Computed values

r2SCAN, intrinsic part, bands filled at 300 K run on L11 PtAg (R3̄m) finished: spin Hall conductivity (r2SCAN) = 715 ħ/e S/cm, σSH (r2SCAN, spin ∥ spin current) = 293 ħ/e S/cm
a calculation of effective masses (r2SCAN on HSE06's structure, without spin-orbit coupling) run on Zn₂BeSe₂Br₂ (P4̄2₁m) finished: abs(Ec↑ − Ec↓) = 0.00 eV, energy separation to the next conduction band at the CBM = 0.69 eV, closest approach in energy of the top valence band to the next lower band around the VBM = 0.00 eV, smallest principal effective mass of holes = 0.69 mₑ, depth of the highest opposite-spin valence state below the valence band maximum = 0.00 eV, energy separation to the next band at the valence band maximum = 0.00 eV
Boltzmann equation in r2SCAN+U run on Cs₅Tl₃Ni₈Cr₁₂O₄₈ (R3), temperature: 300 (remark: without scattering by spins) finished: κl,avg (300 K, phonon BTE, r2SCAN+U) = 0.68 W/mK, lattice thermal conductivity along the least conductive direction at room temperature (BTE, r2SCAN+U) = 0.66 W/mK, ratio of maximum to minimum directional lattice thermal conductivity at room temperature from the Boltzmann transport equation with r2SCAN+U = 1.03
HSE06 hybrid DFT run on CaLuCuZn3As4 (P3m1) finished: calculated Eg^dir = 0.91 eV